First-principles data

Q: What does HSE12 give for tetragonal Ta2Cr in I4/mmm?
A: The Debye temperature from elastic constants is 248.2 K.

Task: estimate the r²SCAN result for Rb2GeSe2O8 in R-3m.
Answer: Debye temperature from elastic constants 312.3 K

Q: What does PET-MAD-S 1.6 (machine-learned potential) give for trigonal Zn3Hg5Se4Te4 in P3m1 (ordered, space group Cm, 50% unlike pairs)?
A: The Debye temperature from elastic constants is 162.0 K.

Task: estimate the r²SCAN result for MgCdBe2S4 in P3m1.
Answer: Debye temperature from elastic constants 361.8 K

Q: What does HSE06 give for hexagonal NbRuGe in P-6m2?
A: The Debye temperature from elastic constants is 428.1 K.

Task: estimate the GFN1-xTB (tight binding) result for orthorhombic SiGe11 in C222.
Answer: Debye temperature from elastic constants 308.2 K

Task: estimate the PBEsol result for tetragonal TaRh in P4/mmm.
Answer: Debye temperature from elastic constants 333.8 K

Q: What does PBEsol give for orthorhombic Ti5NbNi6 in Immm?
A: The Debye temperature from elastic constants is 357.7 K.

Task: estimate the PET-OMat-S (machine-learned potential) result for rhombohedral MnNi7 in R-3m.
Answer: Debye temperature from elastic constants 483.1 K

Q: What does PBEsol give for trigonal InPbIO6 in P312?
A: The Debye temperature from elastic constants is 314.1 K.

Q: What does PBEsol give for monoclinic Au3Cu7 in C2/m?
A: The Debye temperature from elastic constants is 276.6 K.

Q: What does PBEsol give for orthorhombic Hf3Nb3Pt2 in Pmm2 (lattice parameters set to Ta3Nb3Pt2 values)?
A: The Debye temperature from elastic constants is 343.7 K.